{"compound": "amorphous In-Ga-Zn oxide (In:Ga:Zn = 2:1:3)", "system": "O atom (bonded to 2 In and 1 Ga at 1.85 to 2.15 Å), defect-free, quenched sample 3", "method": "LAK on r2SCAN geometries", "remark": "such values missed their lab check; a learned potential made the glass", "¹⁷O C_Q [MHz]": 3.82}
{"compound": "AlN with dual cation substitution by Mg (8.33%) and Zr (8.33%) in the layered-hexagonal (h-BN-type) phase, layers held planar", "system": "clamped to the wurtzite phase's (0001) plane at -2% biaxial strain, one quasi-random Al40Mg4Zr4N48 cell", "method": "r2SCAN+rVV10", "remark": "not checked against measurements", "unit-cell edge length a [angstrom]": 3.111, "c [angstrom]": 4.624}
{"compound": "Si(001)-(2×1) with no spectator adsorbates around the reaction site", "system": "reaction F* + H* → HF(g) (recombinative desorption) at the two atoms of one dimer (Si-F and Si-H), 2.36 nm² cell", "method": "HSE06-D3(BJ)//r2SCAN+rVV10", "remark": "r2SCAN+rVV10 missed its lab check on barriers; a lower path may exist; no saddle was found", "activation energy [eV]": 2.89}
{"compound": "bixbyite In2O3", "system": "Mg at the In position adjacent to Ga at the In position, charge 0, spin 1/2, on the In site with 6 O at a mean 2.18 Å and the In site with 6 O at a mean 2.19 Å, about C1 symmetry, nucleus: In with 5 O at 2.11 to 2.20 Å, 2.57 Å from the atom with the most spin", "method": "HSE", "remark": "a lower, rearranged state exists; the isotropic part lacks core polarization", "A_iso(¹¹⁵In) [MHz]": -197, "anisotropic ¹¹⁵In hyperfine interaction constant b (A∥ = a + 2b) [MHz]": 1.53}
{"compound": "SiC", "space_group": "P63mc", "system": "C recoil, 4H polytype, on one of the polytype's inequivalent sites, bonded to 4 Si, 192-atom cell at 0 K, kicked along [0.45 0.55 -1 0.12], 26° from pointing at a bonded neighbour, on a line that passes 0.8 Å from the C atom 3.0 Å ahead, one trajectory after a recoil of 51.4 eV", "method": "r2SCAN molecular dynamics", "ΔE_pot at 271.04 fs (relative to the pristine crystal) [eV]": 24.48}
{"compound": "Zn substituting for one Al atom at a depth of 4.2 Å in Al/Ru-terminated RuAl(110)", "method": "rev-vdW-DF2", "remark": "this method missed its lab check on pure metals", "Zn-for-Al substitution energy vs. solid zinc and aluminum [eV]": 1.63}
{"compound": "CH2CH2OH adsorbed on Rh(111) precovered with 1.3 hfac per nm²", "system": "1.57 nm² cell, hfac: hexafluoroacetylacetonate", "method": "optB88-vdW//rev-vdW-DF2", "remark": "the same calculation in rev-vdW-DF2 missed its lab check on clean surfaces", "formation energy relative to CH4(g), H2O(g) and H2(g) [eV]": 0.92}
{"compound": "interstitial H near the interface of SiO2 on relaxed Si0.25Ge0.75(001)", "system": "2.8 Å into the amorphous SiO2 from interface 2, bonded to 1 Ge at charge +1, bonded to 1 H at charge -1", "method": "HSE", "remark": "one site in one model; the defect moves or rebonds away from this site", "spin-only total magnetic moment of the supercell, charge state -1 [Bohr magnetons]": 0.00, "d_min of the H atom (bond to H, q = -1) [angstrom]": 0.746, "partial charge of the hydrogen atom from intrinsic atomic orbitals, charge state -1 [e]": -0.02}
{"compound": "aluminum nitride (AlN)", "system": "Ti at the Al position adjacent to O at the N position, charge +1, spin 1/2, about Cs symmetry, nucleus: Al with 4 N at 1.87 to 1.90 Å, 3.16 Å from the atom with the most spin, mean of 2 alike", "method": "PBEsol on HSE06 geometries", "remark": "the isotropic part lacks core polarization", "²⁷Al Fermi contact coupling A_iso [MHz]": 13.9, "axial part b of the aluminum-27 hyperfine interaction (A∥ = A_iso + 2b) [MHz]": 1.06}
{"compound": "low quartz (SiO2)", "system": "Cu interstitial adjacent to C at the O position, net spin 1 μB at charge -2 and 0 μB at charge -3, in a metastable form at charge -2", "method": "HSE", "remark": "one charge is never the lowest (negative U); an unsure charge correction; such energies were too low in their lab check", "vertical emission energy for radiative capture of an electron by the defect in charge state -2 [eV]": 0.84, "E_abs for electron photoemission to the conduction band from q = -3 (vertical) [eV]": 3.15, "vertical emission energy for radiative capture of a hole by the defect in charge state -3 [eV]": 4.67, "vertical optical transition energy for hole ionization at q = -2 [eV]": 6.98}
{"compound": "amorphous phase of In-Ga-Zn-O with 1:1:2 cation stoichiometry", "system": "Ga atom (bonded to 4 O; 3.22 Å from the defect) at two interstitial H from a split H2 (charge 0; as one H on metal and a hydroxyl; the metals nearest to either H are Zn at 1.6 Å, Zn at 2.5 Å, In at 2.6 Å, In at 2.6 Å and In at 2.8 Å)", "method": "LAK on r2SCAN geometries", "remark": "such values missed their lab check; a learned potential made the glass", "nuclear quadrupole coupling constant C_Q of ⁷¹Ga [MHz]": 25.2}
{"compound": "amorphous InGaZnO4 slab bearing 6.9 OH per square nanometer of surface", "system": "band of the O-H stretch of OH bonded to Ga and In (one mode per cell) at the reacting site after the step O-H* + O-AlCl2* → (O)2AlCl* + HCl (earlier: AlCl3 monomer binds at O-H and loses Cl as HCl), 1.2 nm² cell", "method": "GGA-PBEsol", "remark": "not checked against measurements; one small patch, and a learned potential made the glass; other bonds also changed, which the equation doesn't show; the product may have lower forms; rough, from few k-points", "infrared band strength per cell, summed over the two in-plane axes [km/mol]": 38}
{"compound": "clean Al(100) surface", "system": "recoil ejection of Al from the surface, kick along the outward normal to the Al atom, which has 12 Al-Al bonds to the surface and lies 2.03 Å below the highest atom, 1.27 nm² cell at 0 K, one trajectory after a recoil of 12.36 eV", "method": "r2SCAN molecular dynamics", "ΔE_pot(t = 118.74 fs) [eV]": 8.20, "ΔE_pot(t = 135.32 fs) [eV]": 8.74}
{"compound": "amorphous Ga-Zn oxide (Ga:Zn = 2:1)", "system": "O atom (bonded to 3 Ga at 1.81 to 1.96 Å), defect-free, quenched sample 7", "method": "LAK on r2SCAN geometries", "remark": "such values missed their lab check; a learned potential made the glass", "¹⁷O C_Q [MHz]": 4.74}
{"compound": "Ru", "space_group": "P63/mmc", "system": "Os migration by the vacancy mechanism, on Ru's site, paired with a vacancy of Ru", "method": "PBEsol on r2SCAN geometries", "remark": "the same calculation in r2SCAN missed its lab check on differences between solutes", "Q with thermal equilibrium vacancies [eV]": 5.78, "extrinsic diffusion activation energy (fixed vacancy concentration) [eV]": 2.74}
{"compound": "beta-Si3N4", "system": "vacancy on the N sublattice adjacent to Hf at the Si position, charge -2, spin 1/2, on the N site with 3 Si at a mean 1.74 Å, about Cs symmetry, nucleus: Si with 4 N at 1.68 to 1.75 Å, 3.03 Å from the atom with the most spin, mean of 2 alike", "method": "PBEsol on HSE06 geometries", "spin density integrated over the atom's Voronoi cell [electrons]": 0.003}
{"compound": "Si2N2O", "system": "recoiling O atom, sinoite structure, axes c < b < a, bonded to 2 Si, 200-atom cell at 0 K, kicked about 3° off [100], 18° from pointing at a bonded neighbour, on a line that passes 0.5 Å from the Si atom 1.6 Å ahead, one trajectory after a recoil of 35.7 eV", "method": "r2SCAN molecular dynamics", "ΔE_pot at 312.06 fs (relative to the pristine crystal) [eV]": 15.44, "ΔE_pot at 469.38 fs (relative to the pristine crystal) [eV]": 13.46}
{"compound": "cadmium telluride (CdTe)", "system": "Os at the Cd position, net spin 1 μB at charge +1 and 2 μB at charge 0", "method": "r²SCAN", "remark": "the spin is unsure; such values missed their lab check", "PL FWHM (0 K, electron capture, initial charge +1) [eV]": 0.09, "PL FWHM (0 K, hole capture, initial charge 0) [eV]": 0.10}
{"compound": "a-In-Ga-O (cation ratio In:Ga = 2:1)", "system": "In atom (bonded to 4 O and 1 H; to 6 O without the defect; 2.00 Å from the defect) at interstitial H (charge -1; as H on metal; nearest metals In at 1.8 Å, In at 2.0 Å, Ga at 2.4 Å, Ga at 3.3 Å and Ga at 3.6 Å)", "method": "r²SCAN", "remark": "not checked against measurements; a learned potential made the glass; usually not the lowest form at this charge; without the cell's charged background, about 0.2 eV higher per unit of positive charge; with the core hole its sign may differ", "In 1s binding energy shift in the initial-state approximation, relative to the In mean in the pristine film [eV]": 0.38, "initial-state indium 1s core-electron binding energy minus that of the same atom without the defect [eV]": 0.16}
{"compound": "gaseous P(NHMe)3", "system": "name: tris(methylamino)phosphine", "method": "G0W0@ωB97X-D3(BJ)//ωB97X-D3(BJ)", "negative of the energy of occupied level 1 relative to vacuum, counted from the highest, degenerate levels grouped [eV]": 8.1, "negative of the energy of occupied level 2 relative to vacuum, counted from the highest, degenerate levels grouped [eV]": 8.8, "negative of the energy of occupied level 3 relative to vacuum, counted from the highest, degenerate levels grouped [eV]": 9.8, "negative of the energy of occupied level 4 relative to vacuum, counted from the highest, degenerate levels grouped [eV]": 10.7, "negative of the energy of occupied level 5 relative to vacuum, counted from the highest, degenerate levels grouped [eV]": 12.5, "negative of the energy of occupied level 6 relative to vacuum, counted from the highest, degenerate levels grouped [eV]": 13.0}
{"compound": "a Ga vacancy with added 3 H near the interface of Al2O3 on As-terminated In0.5Ga0.5As(001)", "system": "5.4 Å into the In0.5Ga0.5As from interface 1, the upper As-terminated (001) face of In0.5Ga0.5As against Al2O3", "method": "r²SCAN", "remark": "one site in one model; this method missed its lab check", "As-H bond length, charge state 0 [angstrom]": 1.523, "harmonic As-H stretching-mode wavenumber (q = 0) [cm-1]": 2052, "anharmonic ν(As-H), q = 0 [cm-1]": 1925, "harmonic As-D stretch wavenumber at charge state 0 [cm-1]": 1461, "anharmonic As–D stretching-mode wavenumber (q = 0) [cm-1]": 1398}
{"compound": "TiO2-terminated tetragonal SrTiO3(001), initially clean, with 5.0 HBr nm⁻² adsorbed", "system": "removal of one surface atom as H2O(g), 1.21 nm² cell", "method": "HSE06//r2SCAN+rVV10", "remark": "not checked against measurements; a rebuilt layer, which a real surface needn't reach; an upper bound", "E_removal (easiest site found, any ligands from the surface) [eV]": 1.10}
{"compound": "an extra Rh atom in borophosphosilicate glass with three B and two P to 14 Si", "system": "charge +1, Fermi level at mid-gap, mean over cells' lowest sites", "method": "r²SCAN", "remark": "not checked against measurements; the glass is a bond-switching model", "solution energy referenced to bulk Rh [eV]": 3.02, "solution energy relative to a free Rh atom [eV]": -2.39}
{"compound": "WZ ZnO(0001) between (0001)-oriented hafnium plates with no voltage across them", "system": "8 cation planes thick, hcp Hf strained to fit the film, single domain", "method": "LDA on r2SCAN+rVV10 geometries", "remark": "not checked against measurements; an interface reacted; sensitive to the k-mesh; a band edge is near the Fermi level in r2SCAN+rVV10, so carriers may spill into the film", "electric field across the film thickness (negative when opposing the polarisation) [MV/cm]": 1.3}
{"compound": "monoclinic HfO2", "space_group": "P21/c", "system": "Al on Hf's site next to Sn on Hf's site, charge 0, spin 1/2, about C1 symmetry, nucleus: Sn with 7 O at 2.03 to 2.37 Å, part of the defect, 2.28 Å from the atom with the most spin", "method": "PBEsol on HSE06 geometries", "remark": "a lower, rearranged state exists", "spin density integrated over the atom's Voronoi cell [electrons]": -0.005}
{"compound": "intermetallic AuAl2", "space_group": "Fm-3m", "system": "substrate-free layer, 0.64 nm thick, parallel to the (110) plane, 3 atomic layers", "method": "r²SCAN", "DOS at EF [states/(eV atom)]": 0.400}
{"compound": "rutile SnO2", "space_group": "P42/mnm", "system": "Zn at the Sn position, charge -1, spin 1/2, about Cs symmetry, nucleus: Zn with 6 O at 2.01 to 2.28 Å, part of the defect, 2.28 Å from the atom with the most spin", "method": "HSE", "remark": "the isotropic part lacks core polarization", "⁶⁷Zn Fermi contact parameter a [MHz]": -4.56, "⁶⁷Zn anisotropic hyperfine constant b (A∥ = a + 2b) [MHz]": -0.20}
{"compound": "wurtzite GaN", "space_group": "P63mc", "system": "Nb on Ga's site, charge 0, spin 1, about C3v symmetry", "method": "DD-PBE0 on HSE06 geometries", "total spin population on the Ga atoms [electrons]": 0.18, "total spin population on the N atoms [electrons]": 0.33, "total spin population on the Nb atoms [electrons]": 1.49}
{"compound": "monoclinic Ga2O3", "system": "Mg at the Ga position adjacent to In at the Ga position, charge 0, spin 1/2, on the Ga site with 6 O at a mean 2.00 Å and the Ga site with 6 O at a mean 2.00 Å, about C1 symmetry", "method": "PBEsol on HSE06 geometries", "total spin population on the Ga atoms [electrons]": -0.01, "total spin population on the In atoms [electrons]": 0.00, "total spin population on the Mg atoms [electrons]": 0.00, "total spin population on the O atoms [electrons]": 1.02}
{"compound": "ordered Hf0.5Zr0.5O2", "space_group": "Pc", "system": "Sr at the Hf position adjacent to N at the O position, an ordered alloy, in its lowest form at each charge", "method": "r²SCAN", "remark": "not checked against measurements", "lowest principal value of the elastic dipole tensor for q = +1, EF = E_VBM (positive = expansive) [eV]": 14.6, "middle eigenvalue of the elastic dipole tensor, charge state +1, EF at the valence band maximum (positive for lattice expansion) [eV]": 18.5, "P1 in the +1 charge state for EF = Ev (elastic dipole principal values ordered P1 ≥ P2 ≥ P3, positive for dilatation of the crystal) [eV]": 26.8}
{"compound": "amorphous phase of In-Ga-Zn-O with 10:1:1 cation stoichiometry", "system": "O atom (bonded to 3 In and 1 Zn at 1.91 to 2.50 Å), defect-free, quenched sample 7", "method": "LAK on r2SCAN geometries", "remark": "such values missed their lab check; a learned potential made the glass", "¹⁷O C_Q [MHz]": 1.94}
{"compound": "a single W adatom on two layers of pseudomorphic Pd on Cu(100)", "method": "GGA-PBEsol", "remark": "not checked against measurements; the adatom is metastable, as it's lower once it enters or rearranges the surface; it may sink or react before it hops; the adatom is partly embedded, or the surface buckles under it; probably depends on the cell's size; the added element's arrangement is assumed", "surface exchange barrier [eV]": 0.344}